We ran r2SCAN+D3(BJ) on P2Se (P21/m) (-1.5% (001) biaxial strain) and found that its V/N is 20.6 Å³/atom.
When ordered In0.2Ga0.6Al0.2N (R3m) is calculated with SevenNet-l3i5 (machine-learned potential), the V/N is 12.3 Å³/atom.
When Li3ScAs2 (P-3m1) is calculated with r²SCAN, the E_f is -1.08 eV/atom.
We ran DSH on 21R-SiC and found that its computed band gap is 3.01 eV. As measured, SiC (R3m) has a band gap of 2.86 eV (21R, exciton energy gap, at 4.2 or 6 K).
When ScRhGa5 (P4/mmm) is calculated with MS2, the density of states within about 0.2 eV of the Fermi energy is 0.286 states/eV per atom.
We ran HSE on MgTi (P-6m2) and found that its density of states within about 0.2 eV of the Fermi energy is 0.449 states/eV per atom.
We ran GGA-PBEsol on Ba2Au3Ga (Pmm2) and found that its V/N is 27.0 Å³/atom.
We ran r2SCAN+SOC on Ca4Sn3As5 (Cm) and found that its computed band gap is 0.00 eV.
We ran r²SCAN on MgCd3Hg2S6 (P3m1) (remark: without LO-TO splitting) and found that its maximum zone-center phonon frequency (no LO-TO splitting) is 365 cm^-1.
When Ta2Co (I4/mcm) (-2% (001) biaxial strain) is calculated with GGA-PBEsol (remark: without LO-TO splitting), the maximum zone-center phonon frequency (no LO-TO splitting) is 327 cm^-1.
We ran DFT-LDA on Cs2Ag2ZrS4 (C222) (remark: doubtful: it includes the strain energy of another functional's geometry) and found that its E_f is -1.14 eV/atom.
We ran r²SCAN on Al2O3 (C2/m) and found that its volumetric mass density is 3.742 g/cc, its ⟨d_NN⟩ is 1.802 Å, its a is 13.73 Å, its cell parameter along the b axis is 2.896 Å, its length of lattice vector c is 7.155 Å and its β (conventional cell) is 107.4 degrees. In experiments on Al2O3 (phase not stated), the density is 3.96 g/cm³ (whiskers).